{"formula": "bare TiN(100) versus amorphous SiO2 with 4.1 OH per nm²", "case": "initial uptake of Mo(C6H6)2 after the inhibitor (dimethylamino)trimethylsilane (100 Pa; a layer with a one-molecule gap in each cell wherever it stays), precursor at 10 Pa", "xc": "transition-state theory on rev-vdW-DF2//r2SCAN+rVV10 (no better than guessing on published processes)", "remark": "this method missed its lab check on sticking probabilities; first steps on ideal surfaces, not a film's selectivity; one patch of a glass that a learned potential made; the limits are for a further step that takes 1 s or no time; the slab has a lower form; this approach missed its lab check on selectivity; uptake on SiO2 is rough", "lower-bound log₁₀ uptake-rate ratio, TiN(100)/SiO2, at 250 °C": 11.5, "upper limit of the common logarithm of the ratio of the uptake rate on the (100) surface of TiN to that on SiO2 at 250 °C": 12.7}